At the r2SCAN meta-GGA level, Fe2Co3Al (P-3m1) shows a mean energy of a set of vacancies of 1.96 eV.